Compound & Space group & Theory & Remark & Result \\
\hline
AgF6Fr2 & I4/mmm & r2SCAN meta-GGA & - & hull distance 0.0 meV/atom; calculated density 5.60 g/cm³; spin-orbit-corrected formation energy per atom -1.994 eV atom⁻¹ \\
Heusler Co2FeGe & Fm-3m & r2SCAN meta-GGA & metallic, and in good metals electrons carry most of the heat & K/G 2.07; P-wave velocity VP 6.29 km/s; transverse sound velocity 3.41 km/s; Debye sound velocity vD 3.80 km/s; ΘD 500 K; κL,min 1.4 W/mK \\
RhRu3 & P-6m2 & r2SCAN meta-GGA & - & shear modulus 178 GPa; Young's modulus E 451 GPa; Poisson coefficient 0.27; calculated density 12.4 g/cm³; inverse volume compressibility 323 GPa; A^U 0.14 \\
FeGa2Sc & Cmcm & r2SCAN meta-GGA & - & enthalpy of formation -0.40 eV atom⁻¹ \\
Ca2NiO6W & C2/m & r²SCAN+U & - & enthalpy of formation -2.60 eV atom⁻¹ \\
C14H14BrNO5 & P21 & r²SCAN+rVV10 & - & average Bader charge of C 0.22 e; average Bader charge of H 0.08 e; average Bader charge of O -0.91 e; average Bader charge of N 0.44 e; average Bader charge of Br -0.11 e \\
CaMg2Ga6 & Immm & r2SCAN meta-GGA & - & imaginary part of the dielectric constant due to interband transitions at 0.5 eV 36; imaginary part of the dielectric constant due to interband transitions at 0.75 eV 22; imaginary part of the dielectric constant due to interband transitions at 1 eV 13; imaginary part of the dielectric constant due to interband transitions at 1.25 eV 13; imaginary part of the dielectric constant due to interband transitions at 1.5 eV 25; imaginary part of the dielectric constant due to interband transitions at 2 eV 39 \\
TiSnSe4 & P2/m & r²SCAN+rVV10 & - & second-order elastic constant C44 7.6 GPa; second-order elastic constant C55 5.9 GPa; second-order elastic constant C66 31.5 GPa; second-order elastic constant C15 0.3 GPa; second-order elastic constant C25 -1.5 GPa; second-order elastic constant C35 0.6 GPa \\